Formula	Space group	Method	Result
CoPtSi₄	P4/mmm	r²SCAN	density of states at the Fermi level with spin-orbit coupling 0.21 per eV per atom; cohesive energy with SOC 5.16 eV atom⁻¹
RhIr₂B₂	P2₁/m	r²SCAN	density of states at the Fermi level with spin-orbit coupling 0.52 per eV per atom; cohesive energy with SOC 6.27 eV atom⁻¹
Ni₂Pt	Pnma	r²SCAN	density of states at the Fermi level with spin-orbit coupling 1.15 per eV per atom; cohesive energy with SOC 4.85 eV atom⁻¹
Ca₂Au₂InAl₃	Cm	r²SCAN	density of states at the Fermi level with spin-orbit coupling 0.30 per eV per atom
Hf4PtZn3	Pmm2	r²SCAN	density of states at the Fermi level with spin-orbit coupling 0.67 per eV per atom; cohesive energy with SOC 4.65 eV atom⁻¹
Y₆ScTe₈	Fm3̄m	r2SCAN+rVV10	density of states at the Fermi level with spin-orbit coupling 0.46 per eV per atom
VIr₆Al₅	Immm	r²SCAN	density of states at the Fermi level with spin-orbit coupling 0.17 per eV per atom; cohesive energy with SOC 5.98 eV atom⁻¹
La2Pt4CuAs3	P-4m2	r²SCAN	density of states at the Fermi level with spin-orbit coupling 0.42 per eV per atom